Computed values

Within r²SCAN, Rb3Bi7O9Se3 (P63) is found to have a volume of 27.5 Å³ per atom.
Ag3Zn8AuSc4O16 (P-3m1) was studied in HSE, where its calculated band gap with spin-orbit coupling equals 2.61 eV.
Within r2SCAN+U, LaCu2O4 (C2/c) is found to have a bulk modulus of 156 GPa.
Within r2SCAN+rVV10, the (001) surface of Sc2W5O2 (I4/mmm) is found to have a work function of 2.04 eV.
Within HSE, ZnReO3F3 (Pmn21) is found to have a calculated band gap of 4.68 eV.
dysprosia (Dy2O3) (C2/m) was studied in r²SCAN, where its density equals 9.06 g/cm³. Experimentally, Dy2O3 (Ia-3) has a density of 8300 kg/m³.
Within r²SCAN, Sc3Ti2Ge3 (Cmcm) is found to have a volume of 19.2 Å³ per atom.
PdSi9 (P-3m1) was studied in r²SCAN, where its volume equals 19.6 Å³ per atom.